Crystal; Space group; Functional; Remark; Result
Li₂TaNbO₆; R3̄; DFT-PBE; -; "lowest zone-center optical phonon frequency (negative if imaginary) -120.8 1/cm; orientationally averaged electronic relative permittivity εr,∞ 5.865; long-wavelength index of refraction (isotropic average) 2.422; birefringence Δn (ne − no) 0.109"
Ti₂CuAl; Pmmm; PET-OMAD-S (machine-learned potential); -; lowest zone-center optical phonon frequency (negative if imaginary) 155.8 1/cm
MgPt₂Al; P2₁; PET-OMat-S (machine-learned potential); -; lowest zone-center optical phonon frequency (negative if imaginary) 74.80 1/cm
Zr₄TaC₅; I4/mmm; SevenNet-l3i5 (machine-learned potential); -; lowest zone-center optical phonon frequency (negative if imaginary) 93.48 1/cm
Ge₅SSe₂Te₂; Cm; PET-OMat-S (machine-learned potential); -; lowest zone-center optical phonon frequency (negative if imaginary) 41.66 1/cm
RuCoAl2; P21; PET-OMat-S (machine-learned potential); -; lowest zone-center optical phonon frequency (negative if imaginary) 100.9 1/cm
Ti3NbCN3; Cm; MACE-MPA-0 (machine-learned potential); -; lowest zone-center optical phonon frequency (negative if imaginary) 139.1 1/cm
LiAg₃Cl₄; C2/m; DFT-PBE; -; lowest zone-center optical phonon frequency (negative if imaginary) 36.14 1/cm
RuRh₅; C2/m; PET-OMat-S (machine-learned potential); -; lowest zone-center optical phonon frequency (negative if imaginary) 124.9 1/cm
VCoAg; Imm2; DFT-PBE; doubtful; lowest zone-center optical phonon frequency (negative if imaginary) 135.0 1/cm
AuNiSn; I4/mmm; PET-OMat-S (machine-learned potential); -; lowest zone-center optical phonon frequency (negative if imaginary) 55.90 1/cm
GdNiSi; P4/nmm; PET-OMat-S (machine-learned potential); -; lowest zone-center optical phonon frequency (negative if imaginary) 99.29 1/cm
Na₃Cl₂Br; P6̄m2; PBEsol+D3; -; lowest zone-center optical phonon frequency (negative if imaginary) 70.61 1/cm
WRuO₄; P4̄2₁m; DFT-PBEsol; -; lowest zone-center optical phonon frequency (negative if imaginary) 137.0 1/cm
Li₂TaNbN₄; C2/m; MACE-MPA-0 (machine-learned potential); -; lowest zone-center optical phonon frequency (negative if imaginary) -135.7 1/cm
InGaAsBi; R3m; PET-OMat-S (machine-learned potential); -; lowest zone-center optical phonon frequency (negative if imaginary) 34.22 1/cm
MgZn₂S₂Se; I4̄m2; PET-OMat-S (machine-learned potential); -; lowest zone-center optical phonon frequency (negative if imaginary) 71.14 1/cm
Bi₄PO₄Cl; C2/m; SevenNet-l3i5 (machine-learned potential); -; lowest zone-center optical phonon frequency (negative if imaginary) 22.58 1/cm
BiSbSTe2; R3m; r²SCAN+rVV10; -; lowest zone-center optical phonon frequency (negative if imaginary) 38.73 1/cm
TiTa₃C₃; R3m; DFT (LDA); -; lowest zone-center optical phonon frequency (negative if imaginary) 72.47 1/cm
RuFe₂Ni; P4/mmm; DFT-PBE; -; lowest zone-center optical phonon frequency (negative if imaginary) 141.9 1/cm
ZrTaIr₂Si₂; Pmn2₁; MACE-MPA-0 (machine-learned potential); -; lowest zone-center optical phonon frequency (negative if imaginary) 88.94 1/cm
Ga₂AlP₂Sb; P3m1; PET-OMat-S (machine-learned potential); -; lowest zone-center optical phonon frequency (negative if imaginary) 48.80 1/cm
TiSnS4; Imma; DFT-PBEsol; -; lowest zone-center optical phonon frequency (negative if imaginary) -152.9 1/cm